Y2Se2HI (Pmm2)
functional: DFT (r2SCAN)
m_h* (harmonic average over directions): 1.264 m0

Cd2Bi (P63/mmc), lattice parameters set to In2Bi values
functional: DFT (PBEsol)
average nearest-neighbor distance ⟨d_NN⟩: 3.181 Å
avg. 1NN shell distance (Cd site): 3.444 Å

Al8C3Si3 (Cm), -1% biaxial strain parallel to (001)
functional: DFT (PBE)
maximum first-shell bond length around carbon: 2.177 Å
ε_zz (z normal to the (001) plane): 0.653 %

TiReSe4 (P-6m2)
functional: DFT (r2SCAN)
net spin moment: 0.14 Bohr magnetons per atom

CuPt-type InGaAs2
functional: PET-OMat-S (machine-learned potential)
remark: without LO-TO splitting
top zone-centre optical mode: 232 cm⁻¹

TaZrS4 (P-6m2)
functional: DFT-LDA
electronic density of states near the Fermi level (within about 0.2 eV): 0.461 states/eV per atom

Pd4AuCuSn2 (Amm2)
functional: PET-OMat-S (machine-learned potential)
Hill-averaged shear modulus G_H: 22.82 GPa
polycrystalline Young's modulus (Hill): 64.75 GPa
Poisson's ratio (Voigt–Reuss–Hill average): 0.419
v_L (polycrystal): 3.759 km/s
aggregate shear-wave velocity V_S: 1.406 km/s
θ_D from elastic constants: 186.2 K

Ag6AsPO8 (P23), 4 GPa
functional: SCAN
remark: doubtful: so small a gap may close between the k-points
calculated VBM–CBM gap: 0.05 eV